a Si dangling bond (backed by two C and one N) near the interface of nitrided SiO2 on 4H-SiC(11-20), 0.6 Å into the 4H-SiC from interface 1, total charge 0, reaction: Si-H → bare Si + H in a nearby bond / r2SCAN (remark: one path at one site in one model; the bonds that change differ from those named; only H's modes are counted; the same calculation in HSE06 missed its lab check) / ΔE_ZPE‡ (forward, H) -0.056 eV / ZPE correction to the forward barrier (D) -0.040 eV / zero-point energy correction to the reverse barrier for hydrogen -0.086 eV / ZPE(transition state) − ZPE(final state) for deuterium -0.061 eV / ZPE(final state) − ZPE(initial state), H isotope 0.030 eV / reaction ZPE change, products minus reactants, with D 0.021 eV